Computed values

formula; system; functional; remark; log10 of the net turnover frequency in s⁻¹ at 150 °C, neglecting competing reactions; log10 of the net turnover frequency in s⁻¹ at 250 °C, neglecting competing reactions; log10 of the net turnover frequency in s⁻¹ at 350 °C, neglecting competing reactions; log10 of the net turnover frequency in s⁻¹ at 450 °C, neglecting competing reactions
amorphous HfO2 with an OH density of 6.7 nm⁻², functionalized through Ru(chd)(CO)3 → Ru(chd)(CO)2* + CO, chd = cyclohexadiene; reaction Ru(chd)(CO)2* + H2 → RuH(CO)2(chd·H)* (and then RuC8H10O2 leaves to the gas), lateral cell area 1.19 nm², under 10 Pa of gas; transition-state theory on HSE06-D3(BJ)//r2SCAN+rVV10; "not checked against measurements; a higher saddle may lie on the way; a lower path may exist; an upper limit; one patch of a glass that a learned potential made"; -4.9; -3.2; -2.1; -1.2